Simulation summary

SnNi2NaTe2 (space group P63/mmc, no. 194) by r²SCAN → V/N 21.6 A^3/atom
TaCuS3 (space group Pnma, no. 62) by r²SCAN → net magnetic moment μ 0.00 μ_B/atom
MoP2 (space group Pnma, no. 62) by r²SCAN → modulus of rigidity 59 GPa, E-modulus 148 GPa
Nb8Li5O16 (space group P-3m1, no. 164) by r²SCAN (remark: the magnetic order is undecided) → maximum magnetic moment on an individual atom 0.09 μB, saturation magnetization 0.04 T, spin polarization ratio at the Fermi energy (absolute value) 22 %